First-principles data

Ga1 N1, Cr substituting for Ga (Cr_Ga), charge 0, spin 3/2, about C1 symmetry, nucleus: Cr with 4 N at 1.95 to 1.99 Å, part of the defect and with the most spin
functional: HSE06
remark: transition-metal guests' couplings missed their lab check; the orbital term is left out, and may be large
isotropic ⁵³Cr hyperfine coupling a: 21.5 MHz
axial ⁵³Cr hyperfine coupling b (A∥ = a + 2b): 4.89 MHz

dissociation of adsorbed CH2CHCHCH into adsorbed CHCHCHCH and H on Ru(0001)
functional: rev-vdW-DF2
remark: this method missed its lab check
activation barrier from the adsorbed reactant: 0.32 eV

gaseous SiHMe2Cl, name: chlorodimethylsilane
functional: r²SCAN-D4//ωB97X-D3(BJ)
remark: this method's mean absolute error is over its lab check's limit; the ion is at best metastable
adiabatic electron affinity: -0.58 eV

Si-O bond breaking by H3PO4 (aqueous, SiO_xN_y cluster model Si(NH2)(OH)2-OSiH3), 3 additional explicit water molecules, 1 M etchant, associative mechanism
functional: LC-ωPBE-D3(BJ)/SMD//B3LYP-D4
remark: this method missed its lab check; the change with temperature is unreliable; probably overstates the barrier, as another protonated group would leave first
log10 of the Eyring rate per bond in s⁻¹ (80 °C, 1 mol/L of etchant): 2.7
log10 of the Eyring rate per bond in s⁻¹ (160 °C, 1 mol/L of etchant): 4.6

the aqueous cleavage of the In-Sb bond of InCl2(H2O)-SbH2 (a cluster model of InSb) by acid hydrolysis with H3O⁺, 3 further explicit waters, etchant at 1 mol/L, hydrolysis
functional: r²SCAN-D4/SMD//B3LYP-D4
remark: this method missed its lab check; includes the metal's uptake of water; the metal may hold too few waters
Gibbs energy of the reactant complex relative to the separated reactants (25 °C): 24.5 kJ/mol
Gibbs energy of the first transition state relative to the separated reactants (2 H transfers, 25 °C): 101.3 kJ/mol
Gibbs energy of the intermediate relative to the separated reactants (with the bond whole and no new group other than water on the metal, 25 °C): 51.0 kJ/mol
Gibbs energy of the product complex relative to the separated reactants (25 °C): 39.9 kJ/mol

clean Cu(111), ordered monolayer of the thiol C12H26S (R-SH → RS* + ½ H2, R = dodecyl), coverage 4.55 molecules nm⁻², 1 per surface cell
functional: BEEF-vdW on rev-vdW-DF2 geometries
remark: not checked against measurements; without the metal adatoms that real thiolates bind
reaction energy per molecule (from the uncoated surface and the gas, negative if favourable): -1.48 eV

amorphous InGaZnO4 generated with a cooling rate of 3 K/ps, O atom (neighbours Ga at 1.89 Å (which has 4 O), Zn at 1.96 Å (4 O), Zn at 2.02 Å (4 O), Ga at 2.09 Å (3 O); 3.23 Å from the defect) at an O vacancy holding one H (charge -1; as H on metal; the missing O was bonded to 2 Ga and 1 Zn; nearest metals Ga at 1.6 Å, Zn at 1.7 Å, Ga at 2.1 Å, Ga at 3.1 Å and Zn at 3.5 Å)
functional: r2SCAN
remark: such values missed their lab check; a learned potential made the glass; it may ionize in a larger cell; metals trap two of the electrons, and in HSE06 such forms are almost never as stable as charge +1; the sign means little, as η is near 1
quadrupole coupling C_Q of ¹⁷O: 2.80 MHz
field-gradient asymmetry η: 0.98

overall reaction IrH(PF3)4 (g) + AlH(CH3)2 (g) → IrAl (s) + 4PF3 (g) + 2CH4 (g)
functional: r²SCAN+rVV10//rev-vdW-DF2
remark: this method missed its lab check, putting depositions too far uphill
electronic reaction energy: -0.95 eV
reaction free energy with each gas at 1 bar (200 °C): -3.60 eV
reaction free energy with each gas at 1 bar (300 °C): -4.14 eV
reaction free energy with each gas at 1 bar (400 °C): -4.65 eV

Al2O3 (amorphous), one Kr atom, guest in the most stable position of one cell, its centre 0.66 Å from the nearest atom of the empty glass, nearest guest–host pair Kr–O at 2.94 Å
functional: PBE0-D3(BJ) on r²SCAN+rVV10 geometries
remark: not checked against measurements; a learned potential made the glass; bonds of the glass change
solution energy (from the free gas, negative if bound): 2.25 eV

the reaction AlHF2* → AlHF* + F* on Ir(111)
functional: harmonic transition-state theory on r²SCAN+rVV10//rev-vdW-DF2
remark: the same calculation in rev-vdW-DF2 missed its lab check on barriers; a bond is so stretched that an adsorbate may be little more than its pieces; the barrier may be too low, as DFT didn't follow the whole path; the barrier may be far too high, as the path may not begin at the reactant's lowest pose
log10 of the forward rate constant in s⁻¹ (200 °C): -15.8
log10 of the forward rate constant in s⁻¹ (300 °C): -10.8
log10 of the forward rate constant in s⁻¹ (400 °C): -7.4
log10 of the backward rate constant in s⁻¹ (300 °C, per site at unit coverages): -0.8

model SiOCH: methylated a-SiO2, 2.8 Si-CH3 nm⁻², 1.4 OH nm⁻², reaction OH* + MeSO3H → O3SMe* + H2O (MeSO3H = methanesulfonic acid), simulation cell cross-section 1.45 nm²
functional: optB88-vdW//r²SCAN+rVV10
remark: r2SCAN+rVV10 missed its lab check on barriers; a higher saddle may lie on the way; a lower path may exist; one patch of a glass that a learned potential made; the saddle covers only part of the step; the slab may have a lower form
activation barrier (from the adsorbed state): 0.99 eV
transition-state energy (relative to the separated reactants): -0.11 eV

gaseous CF3CHO⁻, doublet, anion of: trifluoroacetaldehyde
functional: ωB97X-D3(BJ)
least positive Hirshfeld charge on one F atom: -0.17 e
most positive Hirshfeld charge on one F atom: -0.14 e
Hirshfeld charge on the C atom that bears no H: 0.12 e
Hirshfeld charge on the CH group: -0.21 e
Hirshfeld charge on the O atom: -0.45 e
lowest Hirshfeld spin population on one F atom: 0.02

clean W(110), Mo(CO)6 adsorbed on a full inhibitor layer of bis(dimethylamino)dimethylsilane (bound by SiMe2(NMe2)2 → SiC4H12N* + C2H6N*; 1.3 per nm²), less one molecule per cell,, supercell area 1.48 nm², p_gas = 10 Pa
functional: transition-state theory on optB88-vdW//r²SCAN+rVV10
remark: not checked against measurements; the adsorbed molecule has taken so much charge that it has all but reacted; with estimated vibrations
log10 of the equilibrium fractional coverage by the intact molecule, ignoring reactions (250 °C): 0.0

ordered Hf0.5Zr0.5O2 [No. 7], C substituting for O (C_O), polar o-phase, (001) planes stacked Hf/Zr/Hf/Zr, q = +1, spin state S = 1/2, O site with a first shell of 2 Hf + 2 Zr at d_avg = 2.19 Å, local symmetry ~C1
functional: PBEsol on HSE06 geometries
remark: this charge is never the stable one
net spin on all the C atoms: 0.58 electrons
net spin on all the Hf atoms: 0.11 electrons
net spin on all the O atoms: 0.29 electrons
net spin on all the Zr atoms: 0.02 electrons

atomic F adsorbed on bare tetragonal SrTiO3(001), TiO2-ended, coverage 0.83 per nm²
functional: r²SCAN+rVV10
remark: a self-trapped state could be lower; the gap nearly closes, so it's sensitive to the cell and method; the real surface's reconstruction is left out
deformation energy of the surface: 1.14 eV
interaction energy of the deformed adsorbate and surface: -4.59 eV
nonlocal dispersion term of the adsorption energy: -0.06 eV
zero-point energy change on adsorption: 0.06 eV
highest harmonic wavenumber of the adsorbate: 703 cm-1

Ni(CH2CHCH)* dissociation to Ni* + CH2CHCH* over Al/Ni-terminated NiAl(110)
functional: rev-vdW-DF2
Ni-C distance in the transition state (breaking bond): 2.42 Å
magnitude of the transition state's imaginary frequency (rigid slab): 39 cm-1
net Bader charge on the adsorbate in the transition state: -1.62 e
zero-point correction to the forward barrier: -0.03 eV

Sc + Se system (two neutral atoms in free space), lowest-energy spin-unrestricted solution found
functional: scalar-relativistic CCSD(T)
remark: unlike r2SCAN's
net number of unpaired spins (1.3 Å apart): 1
net number of unpaired spins (1.4 Å apart): 1

a-InGaZnO (In:Ga:Zn = 1:1:2), In atom (with a share of the trapped electrons; neighbours O at 2.14, 2.14 and 2.29 Å; nearest metal Zn at 2.63 Å; 3.89 Å from the defect) at interstitial H (charge -1; as a hydroxyl; nearest metals Zn at 2.3 Å, Zn at 2.4 Å, In at 2.5 Å, Zn at 2.8 Å and Zn at 3.1 Å)
functional: LAK ΔSCF on r²SCAN geometries
remark: not checked against measurements; a learned potential made the glass; metals trap two of the electrons, and in HSE06 such forms are almost never as stable as charge +1; without the cell's charged background, about 0.2 eV higher per unit of positive charge
core-level In 3d binding-energy shift (relative to its element's mean in the defect-free film): -0.24 eV

HF-induced Ge-Ge bond breaking in GeH(GeH3)(OH)-GeH3 (a germanium cluster model) in water, 1 M etchant, +3 explicit H2O, direct reaction, no adduct formed
functional: LC-ωPBE-D3(BJ)/SMD//B3LYP-D4
remark: this method missed its lab check; ωB97M-V's barriers for Ge and SiGe are far above those from measured etch rates
Gibbs energy barrier at 25 °C (largest rise from the reactants or any minimum reached first): 148.9 kJ/mol
log10 of the Eyring rate per bond in s⁻¹ (25 °C, 1 mol/L of etchant): -13.3

cleavage of hydrogen from surface-bound CH3CHCH2, with CH3CCH2 and H both staying adsorbed, on RuAl(100) terminated by aluminum
functional: harmonic transition-state theory on RPBE//rev-vdW-DF2
log10 of the forward rate constant in s⁻¹ (200 °C): 1.3
log10 of the forward rate constant in s⁻¹ (300 °C): 3.3
log10 of the forward rate constant in s⁻¹ (400 °C): 4.7
log10 of the backward rate constant in s⁻¹ (300 °C, per site at unit coverages): 4.8
log10 of the reaction probability per collision from the gas (300 °C): -12.0

rutile GeO2, N-vacancy pair (N_O–V_O), net charge +1 e
functional: r2SCAN
remark: such values missed their lab check
initial-state Ge 2p binding-energy shift from the perfect crystal (mean over 2 atoms 1.6 Å from the defect's centre): 0.36 eV
initial-state O 1s binding-energy shift from the perfect crystal (mean over 4 atoms 2.4 Å from the defect's centre): 0.30 eV
initial-state Ge 2p binding-energy shift from the perfect crystal (one atom 3.1 Å from the defect's centre): 0.11 eV
initial-state O 1s binding-energy shift from the perfect crystal (mean over 2 atoms 3.3 Å from the defect's centre): 0.54 eV
initial-state Ge 2p binding-energy shift from the perfect crystal (one atom 3.3 Å from the defect's centre): 0.70 eV
initial-state O 1s binding-energy shift from the perfect crystal (mean over 4 atoms 3.5 Å from the defect's centre): 0.69 eV

lanthanum- and gadolinium-doped Pca2_1 HfO2 with the two dopants on 6.25% and 6.25% of the cation sites respectively and 3.12% of the O sites vacant for charge compensation, 0 GPa, Hf28La2Gd2O62 quasirandom supercell, single configuration
functional: r2SCAN
remark: not checked against measurements; 4f levels left out
calculated band gap (counting any defect levels): 4.36 eV

hexagonal ReB2
functional: r²SCAN + Boltzmann transport
remark: this method missed its lab check
phonon-limited resistivity at 295 K (along a): 12.4 μΩ cm
phonon-limited resistivity at 295 K (along c): 2.89 μΩ cm
phonon-limited resistivity at 295 K (averaged over directions): 5.91 μΩ cm

antipolar o-Hf0.5Zr0.5O2 (Pbca) with Ti substituted at 6.25% of the cation sites, 0 GPa, Hf15Zr15Ti2O64 quasirandom supercell, single configuration
functional: LDA
remark: not checked against measurements
shortest edge of the pseudocubic cell: 4.947 Å
middle edge of the pseudocubic cell: 5.000 Å
longest edge of the pseudocubic cell: 5.177 Å

CoSi2 [Fm-3m], free-standing 3.07 nm thick (111) film, 30 atomic layers, both faces Si-terminated and cut 0.77 Å above the next Co layer, with 8.2 F atoms/nm² adsorbed in an ordered layer on the top face, 300 K, current along [1-21]
functional: r2SCAN
remark: not checked against measurements
ballistic conductance per width (Fermi level shifted by -0.2 eV): 30.6 G₀/nm
ballistic conductance per width (Fermi level shifted by -0.1 eV): 30.0 G₀/nm
ballistic conductance per width (Fermi level shifted by +0.1 eV): 26.7 G₀/nm
ballistic conductance per width (Fermi level shifted by +0.2 eV): 24.1 G₀/nm

gas-phase reaction [InH2(SH)]2 → 2 InH2(SH)
functional: ωB97M-V//PBE0-D3(BJ)
remark: not checked against measurements
dissociation enthalpy at 298 K: 137.5 kJ/mol
Gibbs energy of reaction at 298 K and 1 bar: 84 kJ/mol
Gibbs energy of reaction at 500 K and 1 bar: 46 kJ/mol
Gibbs energy of reaction at 700 K and 1 bar: 10 kJ/mol

shorted FeCAP made of (111)-oriented Pca21 Hf0.5Zr0.5O2 and Ru(0001) electrodes, tFE = 6 cation layers, ordered cations, hcp-Ru strained to the FE lattice, abrupt monodomain model, P vs. cubic fluorite, 1/4 extra O per outermost cation at the FE/top electrode interface, P_down state
functional: LDA on r²SCAN+rVV10 geometries
remark: not checked against measurements
shift of the top interface's electron barrier from the stoichiometric interface's: 0.09 eV

RhF* → Rh* + F* on Si-precovered Rh(111) (15.9 Si/nm²), cell cross-section 1.01 nm^2
functional: optB88-vdW//rev-vdW-DF2
remark: the same calculation in rev-vdW-DF2 missed its lab check on clean surfaces' barriers
activation barrier from the adsorbed reactant: 0.18 eV
reverse activation barrier from the separately adsorbed products: 0.86 eV
energy of the transition state less that on the clean surface, both relative to the gas: -2.04 eV

P21/c monoclinic phase of ZrO2 with La dopants on 6.25% of cation sites and Nb co-dopants on 6.25%, in-plane cell vectors of the polar phase's (001) plane scaled by +2% biaxial strain, own orientation of lowest energy, one special quasi-random Zr28La2Nb2O64 cell
functional: r²SCAN+rVV10
effective coordination number of O: 3.3
mean bond length of O: 2.141 Å

the reactant complex of the gas-phase oxidative addition Ru(chd)(CO)2 + Si2H6 → Ru(SiH3)2(chd)(CO)2, singlet; chd: 1,3-cyclohexadiene
functional: r²SCAN-D4//ωB97X-D3(BJ)
remark: not checked against measurements
enthalpy at 298 K relative to the separated reactants: -112.4 kJ/mol

free-standing ZrO2 slab (parent phase: non-polar orthorhombic Pbcn, orientation: (100), cation layers: 6), hkl in the 5.0 × 5.6 × 5.2 Å cell setting, 2 H2O/29 Å² adsorbed on each face
functional: r²SCAN+rVV10
remark: not checked against measurements; the Pbcn crystal isn't quite a minimum
mean bond length in cation layer 1 (counted from the surface, mean of both faces): 2.154 Å
mean bond length in cation layer 2 (counted from the surface, mean of both faces): 2.105 Å
mean bond length in cation layer 3 (counted from the surface, mean of both faces): 2.102 Å

C [Fd-3m], Cl on C's site, charge +2, spin 1/2, about C3v symmetry, nucleus: C with 4 C at 1.52 to 1.54 Å, 3.67 Å from the atom with the most spin, mean of 3 alike
functional: r²SCAN on HSE06 geometries
remark: in a test radical the isotropic part was over 25% off the all-electron value
isotropic ¹³C hyperfine coupling a: 11.8 MHz
axial ¹³C hyperfine coupling b (A∥ = a + 2b): 1.39 MHz